First-principles data

According to r2SCAN+rVV10//rev-vdW-DF2, SiH3 adsorbed on Si-terminated IrSi(011) (axes b < a < c) precovered with 8.9 CH3 per nm² (lateral cell area: 1.57 nm²) (remark: the same calculation in rev-vdW-DF2 missed its lab check on clean surfaces; the layer has a lower arrangement that the search missed) has a formation energy relative to SiH4(g) and H2(g) of -1.03 eV.

According to r2SCAN meta-GGA, O_i defect in amorphous Ga-Zn oxide, cation ratio Ga:Zn = 2:1 (site-averaged, E_F at the CBM, relative to ½O2) (remark: a learned potential made the glass; not checked against measurements, and a related check on crystals missed) has a formation energy in charge state 0 of 0.90 eV and a formation energy in charge state -2 of -1.87 eV.

At the RPBE//rev-vdW-DF2 level, H/Al3Ta(110) (adatom, Al-terminated surface, preadsorbed Ta at 15.8 nm⁻²) (lateral cell area: 1.4 nm²) (remark: the same calculation in rev-vdW-DF2 missed its lab check on clean surfaces) shows a ΔE_form, H2(g) reference of -1.05 eV and a ΔE_ads relative to the clean surface (positive = weaker adsorption) of -1.19 eV.

At the r2SCAN meta-GGA level, interstitial H near the Ge(111)/GeO2 interface (5.8 Å into the amorphous GeO2 from interface 1, bonded to 1 O at charge +1, bonded to 1 O at charge -1, Fermi level at the VBM of Ge, against H2 molecules) (remark: one site in one model; the H stays a proton, with its electrons on the stack's own atoms; not checked against measurements) shows a defect formation energy in charge state 0 of 1.06 eV.

At the r2SCAN meta-GGA level, interstitial H near the interface of SiO2 on the polar faces of GaN (1.2 Å into the GaN from interface 1, the Ga face, (0001), of GaN against SiO2, bonded to 1 N at charge +1, bonded to 1 Ga at charge -1, Fermi level at the VBM of GaN, against H2 molecules) (remark: one site in one model; not checked against measurements) shows a defect formation energy in charge state +1 of -0.59 eV.

According to RPBE//rev-vdW-DF2, SiHCl2/Si-terminated TaSi2(10-12) with an Ta precoverage of 17.7 nm⁻² (lateral cell area: 1.53 nm²) (remark: the same calculation in rev-vdW-DF2 missed its lab check on clean surfaces; an adsorbed state may be short-lived; the layer has a lower arrangement that the search missed) has a formation energy E_f with respect to gaseous HCl, SiH4 and H2 of -3.10 eV.

At the RPBE//rev-vdW-DF2 level, the CN adsorbate on the Ni/Si-terminated NiSi(111) facet (remark: the same calculation in rev-vdW-DF2 missed its lab check) shows a formation energy E_f with respect to gaseous CH4, NH3 and H2 of 2.80 eV.

At the HISS level, Cl_i defect in amorphous Ga-Zn oxide, cation ratio Ga:Zn = 1:2 (site where it sits as a chloride ion in charge state -1, Cl bonded to two Zn atoms at 2.30 and 2.38 Å, E_F at the CBM, relative to ½Cl2) (remark: a learned potential made the glass; not checked against measurements; one site in one model; may include the glass's own relaxation; includes a lasting rearrangement of the glass) shows a formation energy in charge state -1 of -2.27 eV.

At the optB88-vdW//rev-vdW-DF2 level, Al(CH3CH(CH2)CH3)3Cl adsorbed on Al/Cu-terminated η2-CuAl(001) (axes b < c < a) (remark: the same calculation in rev-vdW-DF2 missed its lab check) shows a reaction energy to form it from solid aluminum and gaseous CH4, HCl and H2 of 4.04 eV.

At the optB88-vdW//rev-vdW-DF2 level, the Ir(acetylacetonate)(CO) adsorbate on the Ir(100) slab (acac: acetylacetonate) (remark: the same calculation in rev-vdW-DF2 missed its lab check) shows a reaction energy to form it from solid iridium and gaseous CH4, H2O and H2 of 4.83 eV.

According to HISS, interstitial carbon near the 4H-SiC(11-20)/SiO2 interface (1.3 Å into the amorphous SiO2 from interface 2, bonded to 1 C + 1 H + 1 O + 1 Si at charge +2, bonded to 1 O + 2 Si at charge -2, Fermi level at the VBM of 4H-SiC, against graphite) (remark: one site in one model; includes a wider rearrangement of the stack; not checked against measurements) has a defect formation energy in charge state -1 of 8.00 eV and a defect formation energy in charge state -2 of 12.30 eV.

At the r2SCAN meta-GGA level, N_O near the a-Al2O3/a-InGa3Zn2O8 interface (6.3 Å into the amorphous InGa3Zn2O8 from interface 1, at a site bonded to 1 Ga + 2 In + 1 Zn, Fermi level at the VBM of amorphous InGa3Zn2O8, against N2 molecules and O2 molecules) (remark: one site in one model; includes a wider rearrangement of the stack; its depth differs with its charge; not checked against measurements) shows a defect formation energy in charge state +2 of 2.37 eV.

According to HSE06 (relaxed in HSE06), interstitial oxygen in amorphous indium gallium zinc oxide (In:Ga:Zn = 1:3:6) (at a site where it rests at charge 0 as a peroxide ion, with O bonded to Ga at 1.92 Å, Zn at 2.02 Å, and O bonded to Zn at 2.05 Å, Zn at 2.06 Å, In at 2.65 Å, Fermi level at the conduction band minimum, against ½O2) (remark: a learned potential made the glass; not checked against measurements, and a related check on crystals missed; one site in one model; a lower form exists) has a formation energy in charge state -2 of -1.20 eV.

According to optB88-vdW//rev-vdW-DF2, SiH2Cl adsorbed on Co/Si-terminated CoSi(100) precovered with 3.2 Me-amd per nm² (1.56 nm² cell, Me-amd: N,N'-dimethylacetamidinate) (remark: the same calculation in rev-vdW-DF2 missed its lab check on clean surfaces; the layer has a lower arrangement that the search missed) has a formation energy E_f with respect to gaseous SiH4, HCl and H2 of -1.62 eV.

According to HISS, a vacant O site near the amorphous HfO2/monolayer WSe2 interface (in a-HfO2, 3.2 Å from interface 1, site bonded to 3 Hf, E_F at the monolayer WSe2 VBM, referenced to molecular O2) (remark: one site in one model; the defect moves or rebonds away from this site; not checked against measurements) has a defect formation energy in charge state +1 of 4.33 eV and a defect formation energy in charge state 0 of 6.19 eV.

At the HSE06 hybrid DFT level, interstitial H near the orthorhombic Hf0.5Zr0.5O2(100)/amorphous SiO2 interface (6.2 Å into the orthorhombic Hf0.5Zr0.5O2 from interface 2, bonded to 1 O at charge +1, bonded to 1 Hf + 1 Zr at charge -1, Fermi level at the VBM of orthorhombic Hf0.5Zr0.5O2, against H2 molecules) (remark: one site in one model; its depth differs with its charge; not checked against measurements) shows a defect formation energy in charge state +1 of -2.78 eV.

At the rev-vdW-DF2 level, CH3CHOH adsorbed on Mo(110) precovered with 1.1 PhMe per nm² (lateral cell area: 1.75 nm²) (remark: this method missed its lab check on clean surfaces) shows a formation energy E_f with respect to gaseous CH4, H2O and H2 of 1.05 eV.

At the RPBE//rev-vdW-DF2 level, SiH3 on Ru(10-15) with 5.9 preadsorbed Si atoms per nm² (lateral cell area: 1.35 nm²) (remark: the same calculation in rev-vdW-DF2 missed its lab check on clean surfaces) shows a formation energy relative to SiH4(g) and H2(g) of -1.74 eV.

According to HSE06 hybrid DFT, an As vacancy in the interfacial region between HfO2 and the Ga-terminated GaAs(001) substrate (1.8 Å into the GaAs from interface 1, the upper cation-terminated (001) face of GaAs against HfO2, at a site bonded to 4 Ga, Fermi level at the VBM of GaAs, against grey As) (remark: one site in one model; includes a wider rearrangement of the stack; not converged with the cell's size; not checked against measurements) has a defect formation energy in charge state -2 of 5.53 eV.

According to rev-vdW-DF2, H adatom on Al/Sc-terminated Al3Sc(111) with 4.3 N(CH3)2 per nm² preadsorbed (lateral cell area: 1.16 nm²) (remark: this method missed its lab check on clean surfaces) has a ΔE_form, H2(g) reference of -0.30 eV and a ΔE_ads relative to the clean surface (positive = weaker adsorption) of 0.13 eV.

At the HSE06 hybrid DFT level, O_i defect in amorphous In-Zn oxide, cation ratio In:Zn = 1:2 (mean over 4 sites with 1 In + 3 Zn around the defect's anion, Fermi level at the conduction band minimum, against ½O2) (remark: a learned potential made the glass; not checked against measurements, and a related check on crystals missed) shows a formation energy in charge state -2 of -0.76 eV.

At the rev-vdW-DF2 level, cyclo[C(O)CCHCHCHCCHCH] adsorbed on Rh(100) (remark: this method missed its lab check) shows a formation energy E_f with respect to gaseous H2O, CH4 and H2 of 8.14 eV.

At the r2SCAN meta-GGA level, a Ge vacancy near the SiO2/Ge(001) interface (2.0 Å inside the Ge as measured from interface 1, site with 4 bonds to Ge, E_F = 0 (VBM of Ge), relative to elemental Ge) (remark: one site in one model; not converged with the cell's size; not checked against measurements) shows a defect formation energy in charge state 0 of 2.40 eV, a defect formation energy in charge state -1 of 2.34 eV, a defect formation energy in charge state -2 of 2.28 eV, a defect formation energy in charge state -3 of 3.07 eV and a defect formation energy in charge state -4 of 4.73 eV.

At the HSE06 hybrid DFT level, F_i defect in amorphous In-Ga oxide, cation ratio In:Ga = 1:5 (site where it relaxes to a fluoride ion in charge state -1, F coordinated to two Ga atoms at 2.08 and 2.09 Å, E_F at the CBM, relative to ½F2) (remark: a learned potential made the glass; not checked against measurements; one site in one model; includes a lasting rearrangement of the glass) shows a formation energy in charge state -1 of -3.42 eV.